Simulation summary

| formula | space group | system | functional | remark | result |
|---|---|---|---|---|---|
| dissociation of adsorbed CH3CH2OH into adsorbed CH3CHOH and H on Mo(110) at an EtCp precoverage of 2.3 nm⁻² | - | supercell area of 1.75 nm² | rev-vdW-DF2 | this method missed its lab check on clean surfaces' barriers | transition-state energy relative to the adsorbed reactant 0.87 eV; reverse activation energy relative to the separately adsorbed products 1.45 eV; apparent activation barrier, referenced to the gas-phase reactant 0.40 eV |
| Hf0.5Zr0.5O2:(Al,Ta) in the polar Pca2₁ phase, on 6.25% and 6.25% of cation sites respectively | - | epitaxially strained to the (001) plane of the polar phase at -2% biaxial strain, in its own lowest-energy orientation, single Hf14Zr14Al2Ta2O64 SQS | r²SCAN+rVV10 | - | average QTAIM atomic charge of Al 2.60 e; average QTAIM atomic charge of Hf 2.73 e; average QTAIM atomic charge of Zr 2.69 e; average QTAIM atomic charge of Ta 3.04 e; average QTAIM atomic charge of O -1.36 e |
| wurtzite AlN | - | phosphorus at the aluminum position, net spin moment: 1 μB for charge -1, 0 μB for charge -2 | HSE06 | one charge is never the lowest (negative U) | (-2/-1) double acceptor level above the valence band 4.51 eV; (-2/-1) double acceptor level below the conduction band 1.08 eV |
| HfO2(-111) (monoclinic, fluorinated, F coverage 18.3 nm⁻²) | - | Al atom (bonded to 3 Cl, and to F of the surface) of intact adsorbed AlCl3, adsorbed at an areal density of 0.76/nm² | PBEsol ΔSCF on r²SCAN+rVV10 geometries | its lab check passed, but had no case like this; the surface is metastable, as it has a lower form; its calibration, in a metal, may not carry over; a bond of the surface opens | Al 2p3/2 binding energy (referenced to the vacuum level of the adsorbate-free surface, calibrated to one measured line) 81.81 eV |
| In2O3 (amorphous) | - | In atom (bonded to 5 O; 3.40 Å from the defect) at interstitial H (charge -1; as a hydroxyl; nearest metals In at 2.5 Å, In at 2.6 Å, In at 2.8 Å, In at 2.8 Å and In at 3.0 Å) | LAK on r²SCAN geometries | such values missed their lab check, which had only other elements; a learned potential made the glass; it may ionize in a larger cell; metals trap two of the electrons, and in HSE06 such forms are almost never as stable as charge +1; includes a lasting rearrangement of the glass | ¹¹⁵In quadrupole coupling C_Q (eQV_zz/h) 144 MHz |
| Al2O3(0001) (α phase, clean surface) | - | F atom (bonded to S; F-S 1.54 Å) of intact adsorbed SF4, adsorbed at an areal density of 0.73/nm² | PBEsol ΔSCF on r²SCAN+rVV10 geometries | not checked against measurements; partly dissociated, with a bond stretched by over 18%; at best metastable, as a reacted form is lower; less sure, as electrons probably drifted into a level that the hole pulls down | F 1s XPS chemical shift with respect to the F atom of gas-phase SF4 that is bound to S and lies 1.56 Å from its non-hydrogen neighbour -1.34 eV |
| Ruddlesden-Popper-type Ba3Hf2O7 | - | (001) film at -2% biaxial strain, space group Ccce, the ideal Ruddlesden-Popper cell's axes a ≤ b, single domain at 0 K and fixed strain | PBEsol | not checked against measurements | orientationally averaged static dielectric constant 28.8; static out-of-plane permittivity 25.3; a-axis static dielectric constant 30.5; static ε_r along b 30.5; static permittivity parallel to the c axis 25.3 |
| dissociation of adsorbed AlCl2I into AlCl2* and I* on Al-terminated NiAl(100) | - | - | RPBE//rev-vdW-DF2 | this method puts whole depositions too far uphill | reaction energy at infinite separation of the adsorbed species -0.19 eV |
| β-Ga2O3 | - | chlorine–lithium complex (Cl_O–Li_Ga), charge +1, spin 1, on the Ga site with 4 O at a mean 1.84 Å and the O site with 3 Ga at a mean 1.91 Å, about Cs symmetry, nucleus: Ga with 4 O at 1.82 to 1.89 Å, 1.89 Å from the atom with the most spin, mean of 2 alike | HSE06 | the isotropic part lacks core polarization | gallium-69 contact hyperfine constant -36.4 MHz; b(⁶⁹Ga) (axial hf term, A∥ = a + 2b) 0.62 MHz |
| gas-phase reaction Ru(EtCp)(dmpd) + Si(NH2)4 → Ru(dmpd)(NH2) + Si(NH2)3(cyclo[C(CH2CH3)CHCHCHCH]) | - | second reactant: a molecular model of an amino group; surface modeled: silicon nitride; dmpd: 2,4-dimethylpentadienyl | ωB97M-V//ωB97X-D3(BJ) | another of the model's groups binds in the highest saddle, which may lie too low | Eckart tunneling coefficient of the highest-lying transition state at 100 °C 1; Eckart tunneling coefficient of the highest-lying transition state at 200 °C 1; Eckart tunneling coefficient of the highest-lying transition state at 300 °C 1; Eckart tunneling coefficient of the highest-lying transition state at 400 °C 1 |
| tantalum nitride (TaN) | P-62m, #189 | scandium at the tantalum position, energetically preferred site among the inequivalent ones | r2SCAN | - | q_Bader(Sc) 1.72 e; Sc magnetic moment 0 Bohr magnetons; defect relaxation volume 0.7 Å^3; shortest Sc-N interatomic distance 2.20 angstrom |
| Al(C2H5)2Cl adsorbed on the Al/Cu-terminated (001) surface of η2-CuAl, indexed with b < c < a | - | - | rev-vdW-DF2 | - | nearest surface Cu distance from adsorbate Al 2.38 angstrom; shortest aluminum-aluminum bond from adsorbate to surface 2.68 angstrom; nearest surface Al distance from adsorbate C 2.24 angstrom; nearest surface Al distance from adsorbate Cl 2.38 angstrom; largest Al-C bond length inside the adsorbate 2.16 angstrom; C-C bond length of the adsorbed species 1.54 angstrom |
| C | Fd-3m | Hg on C's site, charge -1, spin 1/2, about C3v symmetry, nucleus: C with 3 C at 1.49 Å and 1 Hg at 1.96 Å, with the most spin | PBEsol on HSE06 geometries | a mean over unlike nuclei or directions | ¹³C Fermi contact term a 37.2 MHz; axial component b of the carbon-13 hyperfine tensor (A∥ = a + 2b) 44.7 MHz; net spin within the atom's Voronoi cell 0.355 electrons |
| amorphous multicomponent oxide with In, Ga and Zn cations in a mole ratio of 1:1:2 | - | In atom (bonded to 5 O; 2.60 Å from the defect) at two interstitial H from a split H2 (charge 0; as one H on metal and a hydroxyl; the metals nearest to either H are Zn at 1.6 Å, Zn at 2.5 Å, In at 2.6 Å, In at 2.6 Å and In at 2.8 Å) | LAK on r²SCAN geometries | such values missed their lab check, which had only other elements; a learned potential made the glass | ¹¹⁵In quadrupole coupling C_Q (eQV_zz/h) -122 MHz |
| H diffusion in the W bulk | - | - | r2SCAN | this method missed its lab check | interstitial H hop barrier 0.22 eV |
| reaction Rh(Cp)* → Rh(cyclo[CCHCHCHCH])* + H* on Si-terminated MnP-type RhSi(011) (axes b < a < c) precovered with 15.2 Si per nm² | - | supercell area of 1.58 nm² | optB88-vdW//rev-vdW-DF2 | this method puts whole depositions too far uphill; the surface itself rearranges; an adsorbed state may be short-lived | reaction energy at infinite separation of the adsorbed species -0.58 eV |